At the r²SCAN level, an O atom (bonded to 4 In; 2.84 Å from the defect) at interstitial H (charge -1; as H on metal; nearest metals In at 1.8 Å, In at 2.2 Å, In at 2.8 Å, Ga at 3.6 Å and In at 3.6 Å) in amorphous In-Ga-Zn oxide (In:Ga:Zn = 3:1:1) (remark: not checked against measurements; a learned potential made the glass; the structure isn't a minimum in HSE06; usually not the lowest form at this charge; includes a lasting rearrangement of the glass; without the cell's charged background, about 0.2 eV higher per unit of positive charge; with the core hole its sign may differ) shows an initial-state O 1s binding-energy shift (relative to its element's mean in the defect-free film) of 0.34 eV and an initial-state O 1s binding-energy shift (relative to the same atom without the defect) of 0.22 eV.